Task: estimate the RPBE//rev-vdW-DF2 result for Mo(cyclo[CCHCHCHCHCH]) adsorbed on Si-terminated hexagonal MoSi2(10-11) (remark: the same calculation in rev-vdW-DF2 missed its lab check).
Answer: formation energy, ΔE_form, using solid Mo, CH₄ gas and H₂ gas as references 7.30 eV

Task: estimate the r2SCAN+rVV10//rev-vdW-DF2 result for MoH(EtCp) adsorbed on Mo(110) (remark: the same calculation in rev-vdW-DF2 missed its lab check).
Answer: formation energy, ΔE_form, using solid Mo, CH₄ gas and H₂ gas as references 5.50 eV

Q: What does RPBE//rev-vdW-DF2 give for SiCl2OC(CH3)(CHC(CH3)(O)) adsorbed on Si-terminated MnP-type RhSi(011) (axes b < a < c) (remark: the same calculation in rev-vdW-DF2 missed its lab check; some starts fell apart, so it may be short-lived)?
A: The formation energy with respect to gaseous CH₄, H₂O, SiH₄, HCl and H₂ is 3.76 eV.

Task: estimate the HISS result for a substitutional nitrogen impurity (N_O) in an amorphous oxide of In and Zn in the atomic ratio 1:5 (for EF at the conduction band minimum and ½N₂ and ½O₂ reservoirs, at the oxygen site formerly bound to zinc at 2.08 and 2.08 Å and indium at 2.20 and 2.31 Å) (remark: a learned potential made the glass; not checked against measurements, and a related check on crystals missed; a single hole may be bound too weakly; one site in one model).
Answer: energy required to form the defect in charge state 0 4.87 eV